DFT results

PET-OMAD-S (machine-learned potential) gives a sheet of In3Sb3Se2STe6 (remark: doubtful: the cell and its end members may not have kept one structure) a mixing enthalpy ΔH_mix with respect to InSbSeTe₂ and InSbSTe₂ in the same 2D structure of -0.663 meV atom⁻¹.